PET-MAD-S 1.6+D3(BJ) (machine-learned potential) run on Na2LiCa6N3Se3 (space group C2/m), +1.5% biaxial strain in the (100) plane finished: strain energy Es = 3.682 meV/atom, average of the two in-plane principal stresses (tension taken as positive) = 1.971 GPa